Calculated properties

| compound | system | functional | remark | ΔE‡ relative to the adsorbed state [eV] | relative energy of the transition state, with the separated reactants as zero [eV] | reverse barrier [eV] |
|---|---|---|---|---|---|---|
| mono-F-terminated Si(100)-(2×1) (one F bonded to each dimer atom) | etch step (*Si)2(*SiF)GeF + HF(g) → (*Si)(*SiF)GeF2 + *SiH (HF breaking the Ge-Si back bond; Ge in place of the reacting Si atom), 1.18 nm² supercell | RPBE//r2SCAN+rVV10 | r2SCAN+rVV10 missed its lab check on barriers | 1.79 | 1.66 | 1.14 |